## Al/Rh-terminated RhAl(110) with adsorbed AlH(CH3)2Cl
rev-vdW-DF2 results
remark: a bond is so stretched that an adsorbate may be little more than its pieces; some starts fell apart, so it may be short-lived
shortest bond from adsorbate Al to surface Rh: 2.55 Å
shortest bond from adsorbate Al to surface Al: 2.89 Å
shortest bond from adsorbate C to surface Rh: 2.25 Å
shortest bond from adsorbate Cl to surface Al: 2.51 Å
shortest bond from adsorbate H to surface Rh: 1.64 Å
longest Al-C bond length within the adsorbate: 2.38 Å